Task: estimate the TASK result for oxygen vacancy near the a-HfO2/a-In3GaZn2O8 interface (4.0 Å deep in the a-In3GaZn2O8 layer measured from interface 1, bonded to 3 In and 1 Zn) (remark: one site in one model; shallow levels aren't counted; the defect moves or rebonds away from this site; a lower structure may be missing).
Answer: q(E_F = E_VBM), a-In3GaZn2O8 2 e and equilibrium charge state at E_F = E_C in a-In3GaZn2O8 0.00 e

Task: estimate the ωB97X-D3(BJ) result for gaseous NH2Cl (name: chloroamine).
Answer: vibrational wavenumber in the harmonic approximation (mode 1 out of 6, lowest first) 743 cm^-1, vibrational wavenumber in the harmonic approximation (mode 2 out of 6, lowest first) 1058 cm^-1, vibrational wavenumber in the harmonic approximation (mode 3 out of 6, lowest first) 1214 cm^-1, vibrational wavenumber in the harmonic approximation (mode 4 out of 6, lowest first) 1621 cm^-1, vibrational wavenumber in the harmonic approximation (mode 5 out of 6, lowest first) 3505 cm^-1 and vibrational wavenumber in the harmonic approximation (mode 6 out of 6, lowest first) 3596 cm^-1

Task: estimate the HSE06 (relaxed in HSE06) result for the N-for-O substitution in amorphous In-Zn oxide with 5 In to every 1 Zn (at an O site originally bonded to Zn at 2.04 Å, In at 2.27 Å, In at 2.32 Å, In at 2.43 Å, In at 2.53 Å) (remark: a learned potential made the glass; not checked against measurements, and a related check on crystals missed; the RPA puts such levels lower in energy; one site in one model).
Answer: (-1/+1) charge transition level below the CBM 0.35 eV

Q: What does HSE give for O interstitial in an electrode/dielectric/electrode stack of amorphous HfO2 between TiN(001) (interface 1, 9.0 Å from the electrode's outermost plane, within the amorphous HfO2, 8.6×10¹³ per cm²) (remark: one site in one model)?
A: The charge state at the electrode Fermi level is -2 e, the number of electrons the electrode gains from the defect, from Bader analysis is -0.93, the shortest bond distance from the O atom, to a neighboring Hf is 2.01 angstrom and the Q_Bader(O) is -1.34 e.

Q: What does transition-state theory on ωB97M-V//r2SCAN+rVV10 give for the reaction Ru(dmbd)(CO)3 → Ru(dmbd)(CO)2* + CO (Ru(dmbd)(CO)3 = tricarbonyl(2,3-dimethylbutadiene)ruthenium) on β-Si3N4(0001) with 6.0 OH and 6.0 NH per nm² (1.50 nm² cell, gas at 10 Pa) (remark: r2SCAN+rVV10 missed its lab check on sticking probabilities; the slab has a lower form; with estimated vibrations)?
A: The base-10 logarithm of the per-site net rate in s⁻¹ at 150 °C, assuming no competing reactions is -10.7, the base-10 logarithm of the per-site net rate in s⁻¹ at 250 °C, assuming no competing reactions is -8.8, the base-10 logarithm of the per-site net rate in s⁻¹ at 350 °C, assuming no competing reactions is -7.6 and the base-10 logarithm of the per-site net rate in s⁻¹ at 450 °C, assuming no competing reactions is -6.6.

Q: What does r²SCAN give for Ni solute atom at an Cu lattice site, coherent TB on (111), in Cu (Fm-3m)?
A: The net atomic charge of Ni from Bader analysis, site nearest the fault plane is -0.08 e, the nearest-neighbour distance of Ni at the site closest to the fault plane is 2.518 angstrom, the nickel Bader net charge away from the fault (bulk-like site) is -0.08 e, the shortest interatomic distance to Ni at a site far from the fault is 2.516 angstrom and the ΔV_rel at a site remote from the fault plane is -1.3 Å³.

Q: What does r2SCAN+rVV10 give for a C atom (in C6H15O3Si; bonded to 3 H and C; one of 3 alike) of the adsorbed product of the step O-H* + Si(OEt)4 → O-Si(OEt)3* + EtOH on non-crystalline SiO2 carrying 4.1 OH per nm² of surface (coverage = 0.69/nm2) (remark: one small patch, and a learned potential made the glass; the surface is metastable, as it has a lower form; the product may have lower forms)?
A: The C–H bond length is 1.09 angstrom, the bonded C–C distance is 1.51 angstrom and the height along the surface normal, measured from the adsorbate-free slab's topmost heavy atom is 1.5 angstrom.

Q: What does HSE06 on r2SCAN geometries give for an O atom (bonded to 2 Ga and 1 Zn; 3.86 Å from the defect) at interstitial H (charge +1; as a hydroxyl; nearest metals Ga at 2.3 Å, Zn at 2.3 Å, Ga at 2.4 Å, Ga at 2.6 Å and Zn at 2.8 Å) in amorphous gallium-zinc oxide (1:1 Ga:Zn) (remark: such values missed their lab check; a learned potential made the glass)?
A: The ¹⁷O quadrupole coupling constant (C_Q) is 6.47 MHz.

Task: estimate the LC-ωPBE-D3(BJ)/SMD//B3LYP-D4 result for the aq. reaction forming SnF(OH)3 plus Sn(OH)4 from H2O plus Sn(OH)3(OSnF(OH)2) (purely implicit solvation in pure water, undissociated molecules at 1 M) (remark: checked against only a few measurements).
Answer: Gibbs free energy change for the reaction at 25 °C -7.5 kJ mol⁻¹

Q: What does B2GP-PLYP-D3(BJ)//ωB97X-D3(BJ) give for VO⁻ formation through loss of neutral OH in DEA to gaseous VO(OH) (remark: not checked against measurements; spin-contaminated)?
A: The thermodynamic energy threshold E_thr at 0 K is 3.50 eV.

Task: estimate the HISS result for a single Cl-for-O substitution in an amorphous oxide with cation composition In:Ga:Zn = 2:1:2 (parent site O, CN = 4: Zn (2.01 Å), In (2.08, 2.19, 2.24 Å)) (remark: a learned potential made the glass; not checked against measurements; one site in one model; the ion has left its site, so it's more like an interstitial near a neutral vacancy).
Answer: (-1/+1) charge transition level below the CBM -0.16 eV

Task: estimate the RPBE-D3//r2SCAN+rVV10 result for atomic O adsorbed on bare monoclinic ZrO2(001) (adsorbate loading of 0.93 per nm²) (remark: not checked against measurements; the surface is metastable, as it has a lower form).
Answer: ΔE_ads (negative means binding) -2.74 eV and E_ad referenced to 0.5 O2 0.16 eV

Q: What does r2SCAN+rVV10//rev-vdW-DF2 give for the reaction Al(C2H5)3Cl* + TiCpCl2* → Ti(C2H5)CpCl2* + Al(C2H5)2Cl* on Al-terminated γ-TiAl(110) (remark: the same calculation in rev-vdW-DF2 missed its lab check; the energy of spin polarization is rev-vdW-DF2's; a lower path, on which other bonds change too, may exist; only an estimate, as no saddle converged; the slab's lower magnetic state isn't used; further bonds break past the saddle)?
A: The activation energy relative to the separately adsorbed reactants is 1.58 eV.

Task: estimate the rev-vdW-DF2 result for an ordered monolayer of the aminosilane C22H49NSi (O-H* + R-SiMe2(NMe2) → O-SiMe2R* + HNMe2, R = octadecyl) on 4H-SiC(0001), with one OH on each top Si atom (packing density 2.44 molecules/nm², 1 per supercell) (remark: not checked against measurements; on the hexagonally stacked one of this polytype's two terraces).
Answer: average reaction energy per adsorbate (uncoated surface and gas as reference, negative = favourable) -1.40 eV and monolayer formation energy per unit area from the uncoated surface and the gas (negative if favourable) -3.4 eV/nm²

Q: What does GGA-PBEsol give for gadolinium-doped Hf0.5Zr0.5O2, antipolar orthorhombic phase (Pbca), 18.8% of cation sites doped, 4.69% of oxygen sites vacant as compensation (zero stress, one Hf13Zr13Gd6O61 special quasirandom structure (SQS)) (remark: not checked against measurements; the antipolar phase is strongly distorted; a more distorted form of the stress-free antipolar phase is lower)?
A: The pseudocubic short-axis length is 5.104 angstrom, the middle pseudocubic lattice parameter is 5.150 angstrom and the longest pseudocubic lattice parameter is 5.224 angstrom.

Task: estimate the GGA-PBEsol result for randomly distributed C_Si substitutional defects in TiSi2 (Fddd) (concentration 4% on the silicon sublattice, 2.9 per 100 sites overall).
Answer: N(E_F) 0.38 states/(eV atom)

Q: What does HSEsol give for the V(Zn)–Si(Zn) complex in wurtzite ZnO (energetically preferred configuration in each charge state) (remark: not checked against measurements)?
A: The relaxation volume at charge +1, Fermi level at the top of the valence band is -0.3 Å³, the relaxation volume for q = +1, E_F at the CBM is 2.1 Å³, the rate of change of the formation energy with equibiaxial tensile strain in (001), charge +1, Fermi level at the top of the valence band is -30 meV/%, the strain derivative of the defect formation energy for uniaxial stress along [100] (tensile strain positive), charge state +1, E_F at the VBM, minimum over defect orientations is -33 meV/% and the max. dE_f/dε over orientations (uniaxial stress ∥ [100], tensile ε > 0, q = +1, E_F = E_VBM) is 14 meV/%.

Task: estimate the GGA-PBEsol result for Bi3Se4 (R-3m) (r2SCAN structure) (remark: without dispersion, so weakly bound layers or chains may lie too far apart).
Answer: resistivity–mean free path product for transport along a, constant-λ approximation 24.8 ×10⁻¹⁶ Ω m², ρ₀λ product along c (constant mean free path approximation) 95.1 ×10⁻¹⁶ Ω m² and resistivity × mean free path (constant MFP, based on direction-averaged conductivity) 32.9 ×10⁻¹⁶ Ω m²

Q: What does r2SCAN + Kubo-Greenwood on PBEsol geometries give for randomly distributed Si vacancies in NiSi2 (Fm-3m) (5.8 defects per 100 lattice sites, i.e. 9% of the Si sublattice, static lattice, directionally averaged) (remark: not checked against measurements)?
A: The residual resistivity ρ_0 is 80.2 uOhm cm and the specific residual resistivity of the defects ρ_0/c is 14 μΩ cm per % of sites.

Task: estimate the LAK on r2SCAN geometries result for a Ga atom (bonded to 5 O; 3.74 Å from the defect) at an O vacancy holding two H (charge +2; as one H on metal and a hydroxyl; the missing O was bonded to 3 In and 1 Ga; nearest metals In at 2.1 Å, Ga at 2.1 Å, In at 2.4 Å, In at 2.6 Å and In at 3.3 Å) in amorphous indium-gallium oxide (2:1 In:Ga) (remark: such values missed their lab check; a learned potential made the glass).
Answer: quadrupole interaction constant C_Q of the ⁷¹Ga nucleus -13.9 MHz

Q: What does PBEsol on HSE06 geometries give for Al on Ga's site next to interstitial F in InGaZnO4 (P2/m) (Ga and Zn ordered in rows, charge +2, spin 3/2, about C1 symmetry)?
A: The N↑ − N↓ summed over all Al atoms is -0.01 electrons, the N↑ − N↓ summed over all F atoms is 0.03 electrons, the N↑ − N↓ summed over all Ga atoms is -0.02 electrons, the N↑ − N↓ summed over all In atoms is 0.00 electrons, the N↑ − N↓ summed over all O atoms is 2.81 electrons and the N↑ − N↓ summed over all Zn atoms is 0.19 electrons.

Q: What does LAK on r2SCAN geometries give for an O atom (neighbours Ga at 1.89 Å (which has 5 O), Ga at 1.91 Å (3 O), Ga at 2.03 Å (5 O), Zn at 2.38 Å (5 O); 2.5 Å from the defect) at an O vacancy holding two H (charge +1; as H2; the missing O was bonded to 3 Ga; nearest metals Ga at 1.7 Å, Ga at 2.6 Å, Ga at 2.8 Å, Ga at 2.9 Å and Ga at 3.4 Å) in amorphous gallium-zinc oxide (5:1 Ga:Zn) (remark: not checked against measurements; a learned potential made the glass; this form is never the stable one in HSE06)?
A: The oxygen-17 isotropic hyperfine coupling (HFC) is -66.2 MHz, the ¹⁷O hyperfine principal value (smallest in magnitude) is -56.0 MHz, the oxygen-17 principal hyperfine parameter A of intermediate magnitude is -56.6 MHz and the principal ¹⁷O HFCC (largest in magnitude) is -86.1 MHz.

Task: estimate the HSE06 ΔSCF result for the mean line of the regular Si atoms inside the 4H-SiC in a stack of nitrided SiO2 on the polar faces of 4H-SiC (remark: one small model of the interface).
Answer: Si 2p binding energy relative to the 4H-SiC valence band maximum, calibrated to one measured line 99.23 eV

Q: What does PBEsol on r2SCAN+rVV10 geometries give for perovskite-type SrTiO3 ((111) film clamped to the lattice of SrRuO3, space group Cc, pseudocubic axes a ≤ b ≤ c) (remark: not checked against measurements)?
A: The average Born effective charge of O along the a axis is -3.22 e, the average Z*_bb(O) is -3.22 e and the mean oxygen Born dynamical charge along c is -3.22 e.